[ωB97M-V/SMD//B3LYP-D4] Hf-O bond breaking by aqueous HF/H3O⁺ etchant in the HfF3-OSi(OH)3 cluster model of Hf silicate, 3 more waters included explicitly, 1 mol dm⁻³ etchant with its components already associated, metal first takes up the new ligand (remark: this method missed its lab check; B3LYP-D4 and ωB97M-V disagree, so the saddle may be misplaced; the metal has fewer neighbors than in many solids, so may react far more easily than its film; the metal may hold too few waters; ωB97M-V's barriers on metals are below measured ones; forms with a further bridge, which can be much lower, were left out): gas-phase electronic component of the free-energy barrier at 25 °C = 17.6 kJ/mol, solvation part of ΔG_act (continuum model, T = 25 °C) = 6.6 kJ/mol, zero-point correction to the Gibbs free energy barrier at 25 °C = 0.0 kJ/mol, thermal enthalpy correction to ΔG‡ (excluding ZPE) at 25 °C = -0.3 kJ/mol, entropy term (-TΔS) of the free energy barrier at 25 °C = 2.2 kJ/mol
[r²SCAN] WC (P-6m2), Re migration by the vacancy mechanism, on W's site, paired with a vacancy of W, rich limits set by the pure elements or spontaneous vacancies, ignoring other compounds (remark: this method missed its lab check; diffusion in real samples may be far faster): diffusion activation energy at the equilibrium vacancy concentration under W-rich conditions = 10.57 eV, diffusion activation energy at the equilibrium vacancy concentration under C-rich conditions = 10.11 eV
[RPBE//r²SCAN+rVV10] α-quartz SiO2(10-10) with 7.6 vicinal silanols per nm², after adsorbing 3.1 HF per nm², A = 1.31 nm² per surface cell: ΔE_vac vs. the unmodified surface (referenced to the potential deep in the slab) = -0.31 eV
[a mean-field microkinetic model on RPBE//rev-vdW-DF2 (worse than guessing on published processes)] Co(iPr-amd)2/CH3CH2OH thermal ALD of Co on Co(0001), doses: 10 Pa for 2 s then 100 Pa for 10 s, with 5 s purges, iPr-amd: N,N'-diisopropylacetamidinate (remark: this model missed its lab check; the precursor already loosens a ligand as it lands; the model has no sink for the precursor's carbon, so any that stays limits growth; the precursor may be bound too weakly, as this method favours another spin; saturation is unsure, as dense layers rebuild the surface; no growth of Co; that may be false, as this functional puts deposition too far uphill): net Co growth per cycle at 100 °C = 0.00 atoms/nm², net Co growth per cycle at 200 °C = 0.00 atoms/nm², net Co growth per cycle at 300 °C = 0.00 atoms/nm², net Co growth per cycle at 400 °C = 0.00 atoms/nm²
[r²SCAN] cation-anion co-doped m-HfO2 (P21/c), V on 12.5% of cation sites, N on 6.25% of anion sites, cell and ions relaxed to zero stress, single Hf28V4O60N4 SQS cell (remark: not checked against measurements): orientationally averaged ε_∞ = 4.98
[RPBE//rev-vdW-DF2] Al(hfac)Cl adsorbed on Al/Cu-terminated η2-CuAl(001) (axes b < c < a), hfac: hexafluoroacetylacetonate (remark: the same calculation in rev-vdW-DF2 missed its lab check): E_f vs. Al(s), HCl(g), H2O(g), CH4(g), HF(g) and H2(g) = 7.68 eV
[r²SCAN molecular dynamics] bare buckled-dimer Ge(100)-p(2×2) + F (1.6 nm⁻²), recoil ejection of F from the surface, PKA: outermost F with 1 F–Ge bond to the surface, E_PKA = 5.173 eV, direction: outward normal, cell: 1.28 nm², temperature: 0 K, one trajectory: normal component of the F kinetic energy after 7.8 fs = 3.86 eV, normal component of the F kinetic energy after 17.3 fs = 2.41 eV, normal component of the F kinetic energy after 27.1 fs = 1.64 eV, normal component of the F kinetic energy after 41.23 fs = 1.16 eV, normal component of the F kinetic energy after 57.56 fs = 0.92 eV
[PBE0-D3(BJ)//ωB97X-D3(BJ)] the gas-phase dissociative ionization e⁻ + BMe3(OMe2) → BMe3⁺ + Me2O + 2 e⁻ (remark: not checked against measurements): thermochemical threshold at 0 K = 9.73 eV